* α-cristobalite SiO2(101) with 4.9 single silanols per nm², Cl atom (in ClHSSb; bonded to Sb) of the adsorbed product of the step O-SbCl2* + H2S → O-SbCl(SH)* + HCl (earlier: SbCl3 binds at O-H and loses Cl as HCl), coverage 0.61 per nm²: r2SCAN+rVV10 (remark: the product may have lower forms) Cl–Sb bond length 2.36 angstrom, height along the surface normal, measured from the adsorbate-free slab's topmost heavy atom 2.5 angstrom